Calculated properties

Crystal, Symmetry, Case, Method, Remark, Result
SnAlSbO6, "P-31c, trigonal", Ga_Sn defect, r2SCAN with HSE06 band edges, further charges may be stable, emission linewidth at 300 K for electron capture by the 0 charge state 0.69 eV
4H-SiC, "P63mc, hexagonal", (C_Si + Ge_Si) complex, HSE06, -, "binding energy of the complex (p-type limit, E_F = E_v, positive = bound) 0.09 eV; binding energy of the complex (E_F = E_v + E_g/2, positive = bound) 0.09 eV; binding energy of the complex (n-type limit, E_F = E_c, positive = bound) 0.09 eV; binding energy of the complex (neutral pair from neutral constituents, positive = bound) 0.09 eV"
ZnGeAs0.5P1.5, "I-42d, tetragonal", random alloy, r²SCAN, -, volume per atom 20.5 Å3/atom
BeCd2O3, "Cmc21, orthorhombic", Y_Cd defect, r2SCAN with HSE06 band edges, further charges may be stable, trap level E_t − E_v (+1/0) 2.12 eV; trap depth E_c − E_t (+1/0) 0.03 eV
β-Ga2O3, C2/m, Mo on Ga's site, PBE0, -, trap level E_t − E_v (+3/+2) 1.73 eV; trap level E_t − E_v (+2/+1) 2.44 eV; trap level E_t − E_v (+1/0) 3.52 eV
HfSiSe, "P4/nmm, tetragonal", "V_Si[0] defect, Si-rich conditions", r²SCAN, -, E_f 2.16 eV
InLaSrO4, "Pca21, orthorhombic", "N_O defect, 4a site (0.03, 0.95, 0.69), most favorable growth conditions for the defect", r2SCAN with HSE06 band edges, further charges may be stable, formation energy for E_F in the middle of the band gap 2.56 eV
InP0.244As0.756, "F-43m, cubic", random alloy, HSE06, -, calculated energy gap 0.66 eV